Computed values

cubic Co7Cr (Fm-3m)
functional: DFT (r2SCAN)
D(E) averaged from about 0.4 eV below to about 0.4 eV above EF: 0.906 states/eV per atom
degree of spin polarisation around EF: -8.08 %
maximum atom-resolved spin moment: 2.309 μB

LaCuO3 (R-3c)
functional: DFT-PBEsol
D(E) averaged from about 0.4 eV below to about 0.4 eV above EF: 0.258 states/eV per atom

tetragonal Au2Ir6TaY7 (I4mm), close pair
functional: hybrid DFT (HSE06)
D(E) averaged from about 0.4 eV below to about 0.4 eV above EF: 0.451 states/eV per atom

tetragonal Ag4CaPd2 (I4/mmm)
functional: WC
D(E) averaged from about 0.4 eV below to about 0.4 eV above EF: 0.349 states/eV per atom

monoclinic C5TiZr4 (C2/m)
functional: hybrid DFT (HSE06)
D(E) averaged from about 0.4 eV below to about 0.4 eV above EF: 0.111 states/eV per atom

trigonal Mo3S2Se6Ti (P3m1), Bi dopant on a Mo site (site 2 of 3), 1 in 12
functional: hybrid DFT (HSE06)
D(E) averaged from about 0.4 eV below to about 0.4 eV above EF: 0.185 states/eV per atom

cubic AsNiZn (F-43m)
functional: SCAN
D(E) averaged from about 0.4 eV below to about 0.4 eV above EF: 0.406 states/eV per atom

orthorhombic Al6CuNi3 (Amm2)
functional: r2SCAN+rVV10
D(E) averaged from about 0.4 eV below to about 0.4 eV above EF: 0.216 states/eV per atom

tetragonal AsHgPd5 (P4/mmm)
functional: TM
D(E) averaged from about 0.4 eV below to about 0.4 eV above EF: 0.452 states/eV per atom

tetragonal BaBi2Zn2 (I4/mmm), neutral missing Ba atom, 25-atom cell
functional: HSE12s
D(E) averaged from about 0.4 eV below to about 0.4 eV above EF: 0.262 states/eV per atom

BaMg2AgIn (I4mm)
functional: hybrid DFT (HSE06)
D(E) averaged from about 0.4 eV below to about 0.4 eV above EF: 0.635 states/eV per atom
arithmetic mean of the Voigt and Reuss shear moduli: 12.24 GPa
Hill-averaged Young's modulus: 32.82 GPa
elastic stiffness c11: 41.08 GPa
elastic stiffness c12: 29.38 GPa
elastic stiffness c13: 30.56 GPa

hexagonal InN2Ti4Zn (P-6m2), B dopant on a N site, 1 in 8
functional: r2SCAN+D3(BJ)-ATM
D(E) averaged from about 0.4 eV below to about 0.4 eV above EF: 0.434 states/eV per atom